Calculated properties

According to harmonic transition-state theory on optB88-vdW//rev-vdW-DF2, the reaction MoH2(cyclo[C(CHCH3)CHCHCHCH])(EtCp)* → MoH2(EtCp)* + cyclo[C(CHCH3)CHCHCHCH]* on Mo(110) (remark: the same calculation in rev-vdW-DF2 missed its lab check on barriers) has a log10 k_f(200 °C) in s⁻¹ of 11.0, a log10 k_f(300 °C) in s⁻¹ of 11.4, a log10 k_f(400 °C) in s⁻¹ of 11.6 and a log10 of the reverse rate constant in s⁻¹ at 300 °C, per site at unit coverages of 7.6.
According to harmonic transition-state theory on r²SCAN+rVV10//rev-vdW-DF2, loss of hydrogen to the surface, cyclo[C(CHCH2)CHCHCHCH]* → cyclo[C(CCH2)CHCHCHCH]* + H*, on Ru/Si-terminated CsCl-type RuSi(110) (remark: the same calculation in rev-vdW-DF2 missed its lab check on barriers; the barrier may be too low, as DFT didn't follow the whole path) has a log10 k_f(200 °C) in s⁻¹ of 0.6, a log10 k_f(300 °C) in s⁻¹ of 2.8, a log10 k_f(400 °C) in s⁻¹ of 4.4 and a log10 of the reverse rate constant in s⁻¹ at 300 °C, per site at unit coverages of 5.0.
According to harmonic transition-state theory on r²SCAN+rVV10//rev-vdW-DF2, the reaction AlCpCl2* → AlCl2* + (Cp)* on Al/Ir-terminated IrAl(110) (remark: the same calculation in rev-vdW-DF2 missed its lab check on barriers) has a log10 k_f(200 °C) in s⁻¹ of 3.6, a log10 k_f(300 °C) in s⁻¹ of 5.6, a log10 k_f(400 °C) in s⁻¹ of 6.9, a log10 of the reverse rate constant in s⁻¹ at 300 °C, per site at unit coverages of 7.1 and a common logarithm of the reaction probability per molecule striking the surface from the gas at 300 °C of 0.0.
At the harmonic transition-state theory on r²SCAN+rVV10//rev-vdW-DF2 level, acac ligand loss from Al(CH3CH(CH2)CH3)2(acac)* to give Al(CH3CH(CH2)CH3)2* and acac* on the Al/Co termination of CoAl(110) (acac: acetylacetonate) (remark: the same calculation in rev-vdW-DF2 missed its lab check on barriers; the program warned about an electronic state; DFT didn't follow the whole path; the slab's lower magnetic state isn't used) shows a log10 k_f(200 °C) in s⁻¹ of 2.1, a log10 k_f(300 °C) in s⁻¹ of 4.0, a log10 k_f(400 °C) in s⁻¹ of 5.3, a log10 of the reverse rate constant in s⁻¹ at 300 °C, per site at unit coverages of 2.6 and a common logarithm of the reaction probability per molecule striking the surface from the gas at 300 °C of 0.0.
At the harmonic transition-state theory on RPBE//rev-vdW-DF2 level, *CH3C(O)NCH → *CH3C(O)NC + *H over Cu(111) shows a log10 k_f(200 °C) in s⁻¹ of 8.8, a log10 k_f(300 °C) in s⁻¹ of 9.7, a log10 k_f(400 °C) in s⁻¹ of 10.4 and a log10 of the reverse rate constant in s⁻¹ at 300 °C, per site at unit coverages of 6.9.
At the harmonic transition-state theory on r²SCAN+rVV10//rev-vdW-DF2 level, the loss of one O atom from adsorbed RuO4 to the Ru(0001) surface, leaving RuO3* and O*, at a hydrogen precoverage of 11.8 atoms per nm² (simulation cell of 1.02 nm² in the surface plane) (remark: the same calculation in rev-vdW-DF2 missed its lab check on clean surfaces' barriers; it may split as it lands; may be too fast, as any rise to the separated fragments isn't counted) shows a log10 k_f(200 °C) in s⁻¹ of 9.4, a log10 k_f(300 °C) in s⁻¹ of 9.9 and a log10 k_f(400 °C) in s⁻¹ of 10.3.
According to harmonic transition-state theory on r²SCAN+rVV10//rev-vdW-DF2, the reaction Rh(EtCp)(cod)* + O* → Rh(cyclo[CH2CH2CHCHCH2CHCHCH])(EtCp)* + OH* on Rh(211) (cod: 1,5-cyclooctadiene) (remark: the same calculation in rev-vdW-DF2 missed its lab check on barriers; the slab's lower magnetic state isn't used) has a base-10 logarithm of the per-site forward rate constant in s⁻¹ at 200 °C and unit coverages of -4.7, a base-10 logarithm of the per-site forward rate constant in s⁻¹ at 300 °C and unit coverages of -1.5, a base-10 logarithm of the per-site forward rate constant in s⁻¹ at 400 °C and unit coverages of 0.8 and a log10 of the reverse rate constant in s⁻¹ at 300 °C, per site at unit coverages of -12.9.
According to harmonic transition-state theory on RPBE//rev-vdW-DF2, the reaction Ti(N(CH3)2)2Cl2* + AlH3* → Ti(N(CH3)2)2Cl* + AlH3Cl* on Al-terminated γ-TiAl(110) (remark: further bonds break past the saddle) has a base-10 logarithm of the per-site forward rate constant in s⁻¹ at 200 °C and unit coverages of 2.3, a base-10 logarithm of the per-site forward rate constant in s⁻¹ at 300 °C and unit coverages of 4.1 and a base-10 logarithm of the per-site forward rate constant in s⁻¹ at 400 °C and unit coverages of 5.4.
At the harmonic transition-state theory on RPBE//rev-vdW-DF2 level, the reaction W(OH)* → WO* + H* on Si-terminated tetragonal WSi2(112) (remark: the barrier may be too low, as DFT didn't follow the whole path) shows a log10 k_f(200 °C) in s⁻¹ of 0.5, a log10 k_f(300 °C) in s⁻¹ of 2.6, a log10 k_f(400 °C) in s⁻¹ of 4.0 and a log10 of the reverse rate constant in s⁻¹ at 300 °C, per site at unit coverages of -1.8.
According to harmonic transition-state theory on RPBE//rev-vdW-DF2, scission of RhH* into Rh* and H* on a RhAl(110) surface exposing both Al and Rh has a log10 k_f(200 °C) in s⁻¹ of 11.7, a log10 k_f(300 °C) in s⁻¹ of 11.9, a log10 k_f(400 °C) in s⁻¹ of 12.1 and a log10 of the reverse rate constant in s⁻¹ at 300 °C, per site at unit coverages of 11.8.
According to harmonic transition-state theory on r²SCAN+rVV10//rev-vdW-DF2, dissociation of adsorbed CH3CH2CH into CH3CH2C* and H* on Si-terminated NiSi2(111) (remark: the same calculation in rev-vdW-DF2 missed its lab check on barriers) has a log10 k_f(200 °C) in s⁻¹ of -2.7, a log10 k_f(300 °C) in s⁻¹ of 0.1, a log10 k_f(400 °C) in s⁻¹ of 2.1 and a log10 of the reverse rate constant in s⁻¹ at 300 °C, per site at unit coverages of 4.7.
According to harmonic transition-state theory on optB88-vdW//rev-vdW-DF2, the bond-breaking step that turns adsorbed CH3CH2CH2CH3 into adsorbed CH3CH2CH2CH2 plus hydrogen adatom on Al/Ni-terminated NiAl(110) (remark: the same calculation in rev-vdW-DF2 missed its lab check on barriers) has a log10 k_f(200 °C) in s⁻¹ of -2.1, a log10 k_f(300 °C) in s⁻¹ of 0.4, a log10 k_f(400 °C) in s⁻¹ of 2.1, a log10 of the reverse rate constant in s⁻¹ at 300 °C, per site at unit coverages of 7.7 and a common logarithm of the reaction probability per molecule striking the surface from the gas at 300 °C of -11.4.
According to harmonic transition-state theory on RPBE//rev-vdW-DF2, the reaction SiF2CH3* → CH3* + SiF2* on Si-terminated CoSi2(111) has a log10 k_f(200 °C) in s⁻¹ of 3.5, a log10 k_f(300 °C) in s⁻¹ of 4.9, a log10 k_f(400 °C) in s⁻¹ of 6.0 and a log10 of the reverse rate constant in s⁻¹ at 300 °C, per site at unit coverages of 7.2.
At the harmonic transition-state theory on RPBE//rev-vdW-DF2 level, *WOBr → *WBr + *O over W(110) (remark: further bonds break past the saddle) shows a log10 k_f(200 °C) in s⁻¹ of -1.2, a log10 k_f(300 °C) in s⁻¹ of 1.2, a log10 k_f(400 °C) in s⁻¹ of 2.9 and a log10 of the reverse rate constant in s⁻¹ at 300 °C, per site at unit coverages of 0.8.
According to harmonic transition-state theory on optB88-vdW//rev-vdW-DF2, dissociation of adsorbed AlHCl into AlCl* and H* on Al-terminated RuAl(100) (remark: the same calculation in rev-vdW-DF2 missed its lab check on barriers) has a log10 k_f(200 °C) in s⁻¹ of 4.9, a log10 k_f(300 °C) in s⁻¹ of 6.3, a log10 k_f(400 °C) in s⁻¹ of 7.4 and a log10 of the reverse rate constant in s⁻¹ at 300 °C, per site at unit coverages of 10.5.
According to harmonic transition-state theory on r²SCAN+rVV10//rev-vdW-DF2, the reaction TiCl4* + AlI2* → AlClI2* + TiCl3* on the Al-terminated Al3Ti(110) surface (remark: the same calculation in rev-vdW-DF2 missed its lab check on barriers; the saddle has no imaginary mode on a rigid slab; the program warned about an electronic state) has a base-10 logarithm of the per-site forward rate constant in s⁻¹ at 200 °C and unit coverages of 8.7, a base-10 logarithm of the per-site forward rate constant in s⁻¹ at 300 °C and unit coverages of 9.5 and a base-10 logarithm of the per-site forward rate constant in s⁻¹ at 400 °C and unit coverages of 10.0.
According to harmonic transition-state theory on optB88-vdW//rev-vdW-DF2, *Ir(CH2CHCH2) → *Ir(CH2CHCH) + *H over Ir(111) (remark: the same calculation in rev-vdW-DF2 missed its lab check on barriers) has a log10 k_f(200 °C) in s⁻¹ of 3.0, a log10 k_f(300 °C) in s⁻¹ of 4.6, a log10 k_f(400 °C) in s⁻¹ of 5.7 and a log10 of the reverse rate constant in s⁻¹ at 300 °C, per site at unit coverages of 7.2.
According to harmonic transition-state theory on r²SCAN+rVV10//rev-vdW-DF2, the reaction Co(acac)* + O* → Co* + CH3C(O)2CHC(CH3)O* on Co(0001) (acac: acetylacetonate) (remark: the same calculation in rev-vdW-DF2 missed its lab check on barriers; only an estimate, as no saddle converged) has a base-10 logarithm of the per-site forward rate constant in s⁻¹ at 200 °C and unit coverages of -1.1, a base-10 logarithm of the per-site forward rate constant in s⁻¹ at 300 °C and unit coverages of 1.2, a base-10 logarithm of the per-site forward rate constant in s⁻¹ at 400 °C and unit coverages of 2.9 and a log10 of the reverse rate constant in s⁻¹ at 300 °C, per site at unit coverages of 4.9.
At the harmonic transition-state theory on optB88-vdW//rev-vdW-DF2 level, the bond scission step HCN* → CH* + N* on the Mo/N-terminated (001) facet of β-Mo2N (remark: the same calculation in rev-vdW-DF2 missed its lab check on barriers) shows a log10 k_f(200 °C) in s⁻¹ of -4.8, a log10 k_f(300 °C) in s⁻¹ of -1.6, a log10 k_f(400 °C) in s⁻¹ of 0.6, a log10 of the reverse rate constant in s⁻¹ at 300 °C, per site at unit coverages of -10.2 and a common logarithm of the reaction probability per molecule striking the surface from the gas at 300 °C of 0.0.
At the harmonic transition-state theory on rev-vdW-DF2 level, SiClF(ads) → SiCl(ads) + F(ads) on Si-terminated IrSi(011) (axes b < a < c) (remark: this method missed its lab check on barriers) shows a log10 k_f(200 °C) in s⁻¹ of 8.4, a log10 k_f(300 °C) in s⁻¹ of 9.1, a log10 k_f(400 °C) in s⁻¹ of 9.6 and a log10 of the reverse rate constant in s⁻¹ at 300 °C, per site at unit coverages of 9.3.
At the harmonic transition-state theory on r²SCAN+rVV10//rev-vdW-DF2 level, the bond-breaking step that turns adsorbed CH2CNHCH2 into adsorbed CH2CNHCH plus hydrogen adatom on Co/Si-terminated CoSi(100) (remark: the same calculation in rev-vdW-DF2 missed its lab check on barriers; the slab's lower magnetic state isn't used) shows a log10 k_f(200 °C) in s⁻¹ of 10.4, a log10 k_f(300 °C) in s⁻¹ of 10.9, a log10 k_f(400 °C) in s⁻¹ of 11.2 and a log10 of the reverse rate constant in s⁻¹ at 300 °C, per site at unit coverages of 10.1.
At the harmonic transition-state theory on rev-vdW-DF2 level, the elementary reaction Ta(CH3)2* + H* → Ta(CH3)* + CH4* on ε-TaN(10-11) with N termination (remark: this method missed its lab check on barriers; the saddle is only one stage's, and another may be higher; DFT didn't follow the whole path) shows a base-10 logarithm of the per-site forward rate constant in s⁻¹ at 200 °C and unit coverages of -6.0, a base-10 logarithm of the per-site forward rate constant in s⁻¹ at 300 °C and unit coverages of -2.5, a base-10 logarithm of the per-site forward rate constant in s⁻¹ at 400 °C and unit coverages of -0.1 and a log10 of the reverse rate constant in s⁻¹ at 300 °C, per site at unit coverages of 4.7.
At the harmonic transition-state theory on r²SCAN+rVV10//rev-vdW-DF2 level, dissociation of adsorbed N(CH3)3 into adsorbed CH3N(CH2)CH3 and an adsorbed H atom on Ni-terminated δ-Ni2Si(100) (axes b < a < c) (remark: the same calculation in rev-vdW-DF2 missed its lab check on barriers) shows a log10 k_f(200 °C) in s⁻¹ of 2.5, a log10 k_f(300 °C) in s⁻¹ of 4.3, a log10 k_f(400 °C) in s⁻¹ of 5.5, a log10 of the reverse rate constant in s⁻¹ at 300 °C, per site at unit coverages of 7.4 and a common logarithm of the reaction probability per molecule striking the surface from the gas at 300 °C of 0.0.
At the harmonic transition-state theory on optB88-vdW//rev-vdW-DF2 level, the reaction of adsorbed NH3 with adsorbed Cl to form adsorbed NH2 and adsorbed HCl on the Al-terminated (001) surface of θ-phase CuAl2 (remark: the same calculation in rev-vdW-DF2 missed its lab check on barriers; a lower minimum lies just before the saddle) shows a base-10 logarithm of the per-site forward rate constant in s⁻¹ at 200 °C and unit coverages of -3.7, a base-10 logarithm of the per-site forward rate constant in s⁻¹ at 300 °C and unit coverages of -0.9 and a base-10 logarithm of the per-site forward rate constant in s⁻¹ at 400 °C and unit coverages of 1.1.
According to harmonic transition-state theory on RPBE//rev-vdW-DF2, the fragmentation of adsorbed CHOH into CH and OH adspecies on Si-terminated TaSi2(10-12) (remark: the surface itself rearranges) has a log10 k_f(200 °C) in s⁻¹ of 10.1, a log10 k_f(300 °C) in s⁻¹ of 10.7 and a log10 k_f(400 °C) in s⁻¹ of 11.1.
At the harmonic transition-state theory on rev-vdW-DF2 level, the reaction Si2H6* + Cl* → SiH3SiH2* + HCl* on Si-terminated C49-TiSi2(021) (axes a < c < b) (remark: this method missed its lab check on barriers; DFT didn't follow the whole path) shows a base-10 logarithm of the per-site forward rate constant in s⁻¹ at 200 °C and unit coverages of 4.2, a base-10 logarithm of the per-site forward rate constant in s⁻¹ at 300 °C and unit coverages of 5.7, a base-10 logarithm of the per-site forward rate constant in s⁻¹ at 400 °C and unit coverages of 6.7 and a log10 of the reverse rate constant in s⁻¹ at 300 °C, per site at unit coverages of 9.6.
According to harmonic transition-state theory on r²SCAN+rVV10//rev-vdW-DF2, dissociation of adsorbed CH3C into CH2C* and H* on Si-terminated Mo5Si3(110) (remark: the same calculation in rev-vdW-DF2 missed its lab check on barriers) has a log10 k_f(200 °C) in s⁻¹ of 7.9, a log10 k_f(300 °C) in s⁻¹ of 8.6, a log10 k_f(400 °C) in s⁻¹ of 9.2 and a log10 of the reverse rate constant in s⁻¹ at 300 °C, per site at unit coverages of 8.3.
At the harmonic transition-state theory on optB88-vdW//rev-vdW-DF2 level, surface decomposition of SiH2F2* to SiHF2* + H* on the Si termination of tetragonal-phase MoSi2(112) (remark: the same calculation in rev-vdW-DF2 missed its lab check on barriers; the barrier may be too low, as DFT didn't follow the whole path) shows a log10 k_f(200 °C) in s⁻¹ of 6.4, a log10 k_f(300 °C) in s⁻¹ of 7.2, a log10 k_f(400 °C) in s⁻¹ of 7.8, a log10 of the reverse rate constant in s⁻¹ at 300 °C, per site at unit coverages of -0.8 and a common logarithm of the reaction probability per molecule striking the surface from the gas at 300 °C of -5.5.
At the harmonic transition-state theory on rev-vdW-DF2 level, the reaction Hf(NH2)Cl2* → HfCl2* + NH2* on Hf/N-terminated HfN(100) (remark: this method missed its lab check on barriers) shows a log10 k_f(200 °C) in s⁻¹ of 3.1, a log10 k_f(300 °C) in s⁻¹ of 4.8 and a log10 k_f(400 °C) in s⁻¹ of 6.0.
According to harmonic transition-state theory on rev-vdW-DF2, the decomposition of adsorbed CCHCHCHCHC to adsorbed CCHCHCHCC and adsorbed H on silicon-terminated TiSi(210) (indexed with b < c < a) (remark: this method missed its lab check on barriers) has a log10 k_f(200 °C) in s⁻¹ of 0.8, a log10 k_f(300 °C) in s⁻¹ of 3.0, a log10 k_f(400 °C) in s⁻¹ of 4.6 and a log10 of the reverse rate constant in s⁻¹ at 300 °C, per site at unit coverages of 6.2.
At the harmonic transition-state theory on optB88-vdW//rev-vdW-DF2 level, the bond-breaking step that turns adsorbed SiF3I into adsorbed SiF3 plus iodine adatom on Ni/Si-terminated NiSi(111) (remark: the same calculation in rev-vdW-DF2 missed its lab check on barriers) shows a log10 k_f(200 °C) in s⁻¹ of 8.9, a log10 k_f(300 °C) in s⁻¹ of 9.5, a log10 k_f(400 °C) in s⁻¹ of 9.9, a log10 of the reverse rate constant in s⁻¹ at 300 °C, per site at unit coverages of -3.8 and a common logarithm of the reaction probability per molecule striking the surface from the gas at 300 °C of -2.9.
At the harmonic transition-state theory on r²SCAN+rVV10//rev-vdW-DF2 level, the reaction Si2H6* + Cl* → SiH3SiH2* + HCl* on Sc/Si-terminated ScSi(010) (axes c < a < b) (remark: the same calculation in rev-vdW-DF2 missed its lab check on barriers; the program warned about an electronic state; a reactant or product has no intact minimum) shows a base-10 logarithm of the per-site forward rate constant in s⁻¹ at 200 °C and unit coverages of -17.4, a base-10 logarithm of the per-site forward rate constant in s⁻¹ at 300 °C and unit coverages of -12.0 and a base-10 logarithm of the per-site forward rate constant in s⁻¹ at 400 °C and unit coverages of -8.2.